DFT results

monoclinic (P21/c) ZrO2 with La on 3.12% of the cation sites and Nb on 3.12% of the cation sites (stress-free, one quasi-random Zr30LaNbO64 cell) was studied in HSE06 on r2SCAN+rVV10 geometries (remark: not checked against measurements), where its calculated band gap E$_g$ (counting any defect levels) equals 4.60 eV.
Within transition-state theory on rev-vdW-DF2//r2SCAN+rVV10, the etch step (*Si)3Si(CH3) + H2O(g) → (*Si)3Si(OH) + CH4(g) (H2O replacing CH3) on Si(111), with one CH3 on each top Si atom (1.15 nm² cell) (remark: r2SCAN+rVV10 missed its lab check on barriers) is found to have a base-10 logarithm of the forward rate per unoccupied site in s⁻¹, from the gas at 1 Torr, 25 °C of -39.6, a base-10 logarithm of the forward rate per unoccupied site in s⁻¹, from the gas at 1 Torr, 250 °C of -21.7 and a base-10 logarithm of the forward rate per unoccupied site in s⁻¹, from the gas at 1 Torr, 600 °C of -12.1.
dissociative ionization of gaseous Ni(PF$_3$) by electron impact yielding Ni⁺ + PF$_3$ + 2 e⁻ was studied in r2SCAN-D4//ωB97X-D3(BJ) (remark: not checked against measurements), where its thermochemical threshold at 0 K equals 9.92 eV.
Within optB88-vdW//r2SCAN+rVV10, the reaction H2 → H* + H* (on the surface's metal atoms) on (2×2)-O/Ru(0001) with 1/4 ML of O at hcp sites (1.01 nm² cell) (remark: r2SCAN+rVV10 missed its lab check on barriers) is found to have an E$_{TS}$ − E$_{IS}$, with the adsorbed state as initial state (IS) of 0.14 eV and a transition-state energy referenced to the reactants at infinite separation of -0.32 eV.
an isolated neutral Sr–Sr atom pair (lowest electronic state found, the interaction energy over the bare nuclei's repulsion) was studied in scalar-relativistic r2SCAN (remark: not checked against measurements), where its V(r)/[Z₁Z₂e²/(4πε₀r)] at a separation of 0.7 Å equals 0.0244, its V(r)/[Z₁Z₂e²/(4πε₀r)] at a separation of 0.8 Å equals 0.0177, its V(r)/[Z₁Z₂e²/(4πε₀r)] at a separation of 0.9 Å equals 0.0132, its V(r)/[Z₁Z₂e²/(4πε₀r)] at a separation of 1 Å equals 0.00995, its V(r)/[Z₁Z₂e²/(4πε₀r)] at a separation of 1.1 Å equals 0.00756 and its V(r)/[Z₁Z₂e²/(4πε₀r)] at a separation of 1.2 Å equals 0.00575.
Within scalar-relativistic ωB97M-V, an isolated neutral Li–Li atom pair (lowest electronic state found, head-on collision, by centre-of-mass energy) (remark: not checked against measurements) is found to have a minimum interatomic separation R$_{min}$ in a collision at 1 eV of 1.600 Å, a minimum interatomic separation R$_{min}$ in a collision at 3 eV of 1.288 Å, a minimum interatomic separation R$_{min}$ in a collision at 10 eV of 0.854 Å, a minimum interatomic separation R$_{min}$ in a collision at 30 eV of 0.592 Å, a minimum interatomic separation R$_{min}$ in a collision at 100 eV of 0.3649 Å and a minimum interatomic separation R$_{min}$ in a collision at 300 eV of 0.1959 Å.
a pair of neutral Mg and Hf atoms in vacuum (lowest electronic state found, spin-unrestricted) was studied in scalar-relativistic r2SCAN, where its expectation value of the total spin-squared operator S² at r = 2 Å equals 6.02, its expectation value of the total spin-squared operator S² at r = 2.2 Å equals 6.02, its expectation value of the total spin-squared operator S² at r = 2.4 Å equals 2.48, its expectation value of the total spin-squared operator S² at r = 2.6 Å equals 2.35 and its expectation value of the total spin-squared operator S² at r = 2.8 Å equals 2.25.
Within DFT-HSE06, a magnesium dopant on a hafnium site complexed with an oxygen vacancy in baddeleyite-type hafnium(IV) oxide (charge +1, spin 1/2, on the O site with 3 Hf at a mean 2.08 Å, about C1 symmetry, nucleus: O with 3 Hf at 2.04 to 2.17 Å, 2.58 Å from the atom with the most spin) (remark: this charge is never the stable one) is found to have a smallest-magnitude principal value of the ¹⁷O hyperfine tensor of -4.00 MHz, a ¹⁷O A-tensor eigenvalue of intermediate magnitude of -4.43 MHz, a principal component of A(¹⁷O) with the largest absolute value of -42.0 MHz and a core-polarization contribution to the ¹⁷O isotropic hyperfine coupling constant of 10.5 MHz.
vacancy-compensated Ga-doped Pca2₁ ZrO$_2$, Ga on 6.25% of cation sites and vacancies on 1.56% of O sites ((001) film at -1% biaxial strain, one quasi-random Zr30Ga2O63 cell, single domain, axis 1 the long one and 3 along the polarization as counted from fluorite) was studied in DFT (LDA) (remark: not checked against measurements), where its elastic constant C$_{11}$ equals 381 GPa, its elastic constant C$_{22}$ equals 403 GPa, its elastic constant C$_{33}$ equals 411 GPa, its elastic constant C$_{23}$ equals 148 GPa, its elastic constant C$_{13}$ equals 130 GPa and its elastic constant C$_{12}$ equals 176 GPa.
Within LC-ωPBE-D3(BJ)/SMD//B3LYP-D4 with no outer waters, the aqueous conversion of [Hf(C2H4NO2)2(OH)2(H2O)] (pentagonal bipyramidal, singlet, ligand bound by 2 amine N and 2 carboxyl O) to [Hf(C2H4NO2)(C2H5NO2)(OH)3] (octahedral, singlet, ligand bound by 1 amine N and 2 carboxyl O, protonated at amine N) (balanced by liquid water; ligand, in any protonation state: glycinate) (remark: not checked against measurements) is found to have a Gibbs energy change under standard-state conditions at 25 °C of -2.0 kJ/mol.
Within ωB97X-D3(BJ), gaseous MnBr(CO)5⁻ (doublet, anion of: bromopentacarbonylmanganese) is found to have a distance between the manganese and bromine atoms of 3.015 Å, a shortest centre–ligand Mn–C bond distance of 1.793 Å, a longest centre–ligand distance r$_{max}$(Mn–C) of 1.851 Å, a smallest ∠(Br–Mn–C) of 81 deg, a largest Br–Mn–C bond angle of 179 deg and a C-Mn-C bond angle (min.) of 89 deg.
wurtzite GaN with 2.08% Mg on the cation sublattice and 2.08% O on the anion sublattice (stress-free, one quasi-random Ga47MgN47O cell) was studied in DFT (LDA) (remark: not checked against measurements), where its ε$_⊥$(0) relative to c at fixed strain equals 9.69 and its static dielectric constant parallel to c at constant strain, ε$_∥$^S equals 10.73.
The reaction SiH2Cl* + H* → SiH2* + HCl(g) (elimination from an adsorbed fragment; the group's Cl leaves with the other site's H) at the two atoms of one dimer (Ge-SiH2Cl and Ge-H) on otherwise H-covered Si(001)-2×1 (2.36 nm² cell) was studied in r2SCAN+rVV10, where its transition-state interatomic distance of the Cl–H bond made in the reaction equals 1.35 Å, its transition-state interatomic distance of the Si–Cl bond broken in the reaction equals 3.00 Å, its transition-state interatomic distance of the Ge–H bond broken in the reaction equals 2.32 Å and its lower bound on ν‡ (imaginary mode, absolute value) equals 155 cm^-1.
A germanium dopant on a zirconium site in ferroelectric orthorhombic zirconium(IV) oxide was studied in DFT-r2SCAN, where its distance between Ge and its nearest neighbor O in the -2 charge state equals 2.00 Å and its germanium displacement from the lattice site in the -2 charge state equals 0.23 Å.
Within r2SCAN+rVV10, Fe in place of Ti paired with a vacancy of O at the head-to-tail 90° domain wall on (101) in tetragonal PbTiO3 (charge +1, defect at (0.5, 0.5, 0.5) and (1, 0.5, 0.5) of the non-polar parent's cell, one defect per 89 Å² of wall) (remark: not checked against measurements; the periodic cell distorts the wall's potential step; uncorrected for its images' field, which can attract the wall; a lower bound) is found to have an E$_a$ for domain-wall motion past the defect (overall, easy direction) of 0.066 eV and an E$_a$ for domain-wall motion past the defect (overall, hard direction) of 0.570 eV.
the gas-phase reaction Ga(OtBu)3 + H2O → Ga(OH)(OtBu)2 + tBuOH was studied in PBE0-D3(BJ) (remark: not checked against measurements; the saddle lies below the separated products; the reactants first form a complex; the barrier from the reactants' complex may be much higher), where its one-step activation enthalpy at 298 K relative to the separated reactants equals -39.2 kJ/mol and its ΔS‡ (298 K, 1 bar), one step, relative to separated reactants equals -150 J/(mol K).
An O atom (of a hydroxyl; neighbours Ga at 1.89 Å (which has 4 O), Zn at 2.06 Å (4 O); H at 0.965 Å; 0.97 Å from the defect) at interstitial H (charge +1; as a hydroxyl; nearest metals Ga at 2.4 Å, Zn at 2.6 Å, Zn at 2.7 Å, Zn at 2.8 Å and Ga at 3.2 Å) in amorphous In-Ga-Zn-O (In:Ga:Zn = 1:3:6) (1 eV broadening, energy scale calibrated to ZnO's measured peak) was studied in r2SCAN with half a core hole (remark: not checked against measurements; a learned potential made the glass), where its X-ray absorption cross-section σ at O K-edge peak 1 of 2 equals 1.18 Mb and its O K-edge XAS peak cross-section (peak 2 of 2) equals 0.84 Mb.
A surface Sn atom (bonded to 5 O, and to O of the adsorbate; 1.4 Å below the adsorbate-free surface's top heavy atom) beside the adsorbed product of the step MoO2Cl2 → MoO2Cl* + Cl* on bare rutile SnO2(110) (coverage 0.78 per nm²) was studied in r2SCAN ΔSCF on r2SCAN+rVV10 geometries (remark: its lab check passed, but had no case like this; the product may have lower forms), where its E$_B$(Sn 3d5/2) − E$_B$(substrate Sn 3d5/2) equals 0.43 eV, its Sn 3d5/2 XPS shift due to initial-state effects, measured from the substrate's own peak equals 0.35 eV and its relaxation contribution to the Sn 3d5/2 chemical shift with respect to the substrate peak equals 0.08 eV.
Within DD-PBE0 on HSE06 geometries, a carbon antisite on the silicon site complexed with a silicon vacancy in 4H-carborundum (4H polytype, charge -1, spin 3/2, on the hexagonal site of Si and the quasi-cubic site of Si, about Cs symmetry, nucleus: C with 1 C at 1.57 Å and 2 Si at 1.88 to 1.89 Å, with the most spin) is found to have an A$_{iso}$(¹³C) of 37.4 MHz, a ¹³C anisotropic hyperfine parameter b (A∥ = a + 2b) of 21.2 MHz and an integrated spin magnetization in the atom's Voronoi volume of 0.700 electrons.
Within DFT-r2SCAN, N on C's site in C in Fd-3m (neutral, 1 unpaired electron) is found to have an on-site force constant of N along the softest direction of 29.0 eV/Å², a N self-force constant in the principal direction of intermediate stiffness of 46.1 eV/Å² and an on-site IFC of N (stiffest axis) of 46.1 eV/Å².
CoSi2 in Fm-3m (fluorite-type structure, under a constant hydrostatic pressure of 8 GPa, in tension along [100], other stresses relaxed, stress and strain counted from the hydrostatic state) was studied in DFT-r2SCAN (remark: not checked against measurements; run without spin, though a magnetic state lies lower at the highest stress; in r2SCAN an instability sets in before the peak), where its theoretical tensile strength, taken at the first true-stress peak equals 51.2 GPa and its engineering strain at the peak of the tensile stress–strain curve equals 60 %.
Within DFT-r2SCAN, a self-trapped hole center in a-In$_2$O$_3$ (peroxide configuration, q = +2) (on atoms within a few Å of an O site at the top of the valence band, originally bonded to In at 2.06 Å, In at 2.10 Å, In at 2.12 Å) (remark: a learned potential made the glass; not checked against measurements, and a related check on crystals missed; one site in one model; includes a lasting rearrangement of the glass) is found to have a (+2/0) charge transition level below the CBM of 0.90 eV and a (+2/0) charge transition level above the VBM of 0.02 eV.
Within LAK + Boltzmann transport with a constant relaxation time, K$_2$Cs in P6$_3$/mmc, #194 (r2SCAN structure) (remark: the same calculation in r2SCAN missed its lab check on Hall coefficients for a constant mean free path) is found to have an ordinary Hall effect (OHE) coefficient in a weak a-axis magnetic field at 295 K (negative for electrons) of -10.3 ×10⁻¹⁰ m³/C, an ordinary Hall resistivity per unit field ρ$_H$/B at 295 K for weak B along c (negative for electron-like conduction) of -4.69 ×10⁻¹⁰ m³/C and a direction-averaged ordinary low-field Hall coefficient R$_H$ at 295 K (negative for electrons) of -8.44 ×10⁻¹⁰ m³/C.
Within RPBE//rev-vdW-DF2, the reaction MoO(C2H4)Cl3* → MoOCl3* + C2H4* on Mo(110) (remark: this method puts whole depositions too far uphill) is found to have a reaction energy for separately adsorbed reactants and products of -0.59 eV.
Within HSE06 ΔSCF on r2SCAN geometries, a Ga atom (neighbours O at 1.75, 1.83, 1.84 and 2.17 Å; nearest metal Ga at 2.77 Å; 2.64 Å from the defect) at an O vacancy (charge +2; the missing O was bonded to 3 Ga; nearest metals Ga at 2.5 Å, Ga at 2.6 Å, Ga at 2.8 Å, Zn at 3.5 Å and Ga at 3.6 Å) in amorphous In-Ga-Zn-O (In:Ga:Zn = 1:2:1) (remark: not checked against measurements; a learned potential made the glass; includes a lasting rearrangement of the glass; without the cell's charged background, about 0.2 eV higher per unit of positive charge) is found to have a ΔBE(Ga 2p) relative to the Ga mean in the defect-free film of 0.47 eV.
Within DFT-r2SCAN, an unsupported Ø 1.16 nm nanowire with [10$\bar{1}$0] axial orientation, made of osmium in P6$_3$/mmc, #194 (36 atoms per repeat) is found to have a broken-bond fraction of the ideal bulk-truncated structure (bulk bonds ≤ 3.21 Å) of 22 % and a fraction of atoms with CN < CN_bulk in the ideal bulk-truncated structure of 67 %.
Fe on W's site beside an adatom of H in free-standing monolayer 2H-WS2 was studied in DFT-HSE06, where its most stable charge state for E$_F$ at midgap equals 0.00 e, its maximum stable defect charge q$_{max}$ equals 1 e and its lowest accessible stable charge state q equals -1 e.
Within HSE06 on r2SCAN geometries, a Ga atom (bonded to 5 O; 3.66 Å from the defect) at interstitial H (charge -1; as H on metal; nearest metals Ga at 1.6 Å, Ga at 1.9 Å, Ga at 2.8 Å, Ga at 2.9 Å and Ga at 2.9 Å) in non-crystalline Ga$_2$O$_3$ (remark: such values missed their lab check; a learned potential made the glass; usually not the lowest form at this charge) is found to have a ⁷¹Ga NMR quadrupolar coupling parameter C_Q of -13.4 MHz.
Within DFT-HSE06, interstitial H near the interface of amorphous Al2O3 on β-Ga2O3(-201) (5.3 Å into the amorphous Al2O3 from interface 1, bonded to 1 O at charge +1, bonded to 2 Al at charge -1) (remark: one site in one model) is found to have a total spin magnetization in charge state 0 of 1 μ_B, an IAO partial charge on H (charge state 0) of 0.07 e and a largest Hirshfeld-projected spin on any one atom, an H atom, charge state 0 of 0.48 μ_B.
Si–N bond cleavage in the silicon nitride cluster model Si(NH$_2$)$_3$-NHSiH$_3$ by two HF molecules in aqueous solution (3 further explicit waters, etchant at 1 mol/L, its parts already together, associative path) was studied in B3LYP-D4/C-PCM (remark: this method missed its lab check; probably overstates the barrier, as another protonated group would leave first; ωB97M-V's Si-N barriers are far below those from measured etch rates), where its free energy rise between the two structures that determine the ωB97M-V barrier (25 °C) equals 41.3 kJ/mol.
the gas-phase dissociative electron attachment e⁻ + SiCl2(NMe2) → SiCl(NMe2) + Cl⁻ was studied in ωB97M-V//ωB97X-D3(BJ) (remark: not checked against measurements), where its thermochemical threshold at 0 K equals -1.01 eV.
An yttrium dopant on a zinc site in B4 zinc monoxide (charge +1, atom: O with 4 Zn at 2.00 to 2.06 Å and 1 Y at 2.97 Å, 3.0 Å from the defect) was studied in DFT-r2SCAN, where its ground-state q$_{Bader}$(O) equals -1.30 e and its O Bader charge variation ΔQ with respect to the perfect lattice equals -0.03 e.